compound	system	method	remark	result
ZrCl3(NH2)(g) dissociating to ZrCl3(g) and NH2(g)	-	CCSD(T)//ωB97X-D3(BJ)	not checked against measurements	BDE(0 K) 4.27 eV
amorphous indium gallium zinc oxide with an atomic ratio of In:Ga:Zn = 1:1:4	O atom (bonded to 1 Ga and 3 Zn; 2.71 Å from the defect) at interstitial H (charge -1; as a hydroxyl; nearest metals Zn at 2.5 Å, In at 2.5 Å, Zn at 2.6 Å, Zn at 2.6 Å and In at 2.7 Å)	HSE06 on r2SCAN geometries	such values missed their lab check; a learned potential made the glass; it may ionize in a larger cell; metals trap two of the electrons, and in HSE06 such forms are almost never as stable as charge +1; includes a lasting rearrangement of the glass	nuclear quadrupole coupling constant C_Q of ¹⁷O 2.18 MHz
slab model of the monoclinic Hf0.5Zr0.5O2 (111) surface (P21/c, free-standing, 8 cation layers)	Hf and Zr in alternate planes, with 4 × (O replaced by 2 F) on each face per 49 Å² cell	one-shot HSE06 on r2SCAN+rVV10 orbitals and geometries	not checked against measurements; the k-mesh can miss a band edge	ionization energy (IE) on the side with the higher vacuum energy 10.64 eV; ionisation potential referenced to the lower of the two faces' vacuum levels 10.61 eV; electron affinity (EA) at the higher-vacuum-level face 5.12 eV; electron affinity χ at the face with the lower vacuum level 5.09 eV; theoretical E_g (counting any surface states) 5.5 eV
a-SiOCN containing 11 at.% H (Si40O40N18C10H14 cell)	reaction Si-C + NH3 → Si-NH2 + H-C of one molecule with one Si-C bond, at one 1.86 Å bond picked as typical, with the attacked Si bonded to 2 O, 1 N and 1 C, and the leaving C to 2 H and 2 Si at angles of 109°, 110° and 112° to the bond	r2SCAN on r2SCAN+rVV10 geometries	barely checked against measurements; the glass is a bond-switching model; probably about 0.2 eV too low, to judge by coupled cluster on molecules	E_TS (vs. free gas + empty glass) 2.21 eV; energy barrier relative to the most stable pre-reaction complex at the bond 2.54 eV
clean anatase TiO2 (101) slab	reaction Ti(hfac)3* + Hhfac(g) → Ti(hfac)4* + H* (on O) at a top Ti atom (originally bonded to 5 O), 1.55 nm² cell	ωB97M-V//r2SCAN+rVV10	not checked against measurements; a state may be metastable; crowded by its periodic images	reaction energy of ligand uptake -0.33 eV
InAs	erbium substituting for indium, neutral, 1e20 defects/cm³	PBEsol (partly with r2SCAN force constants) + T-matrix and Boltzmann transport	the same calculation in r2SCAN missed its lab check; the host's gap nearly or wholly closes in this functional	mean defect scattering rate of 0.5 THz phonons 0.40 ns⁻¹; mean defect scattering rate of 1 THz phonons 30 ns⁻¹; mean defect scattering rate of 1.5 THz phonons 49 ns⁻¹; mean defect scattering rate of 2 THz phonons 29 ns⁻¹
single Sb atom on freestanding pristine monolayer 1H-NbS2	-	r2SCAN+rVV10 on rev-vdW-DF2 geometries	not checked against measurements; noisy, as this method makes the sheet falsely magnetic	penetration barrier through the sheet from the landing site 5.35 eV
gaseous OsF5⁻	quintet, anion of: osmium pentafluoride	ωB97M-V//ωB97X-D3(BJ)	-	relative electronic energy of the triplet (quintet = 0) 0.36 eV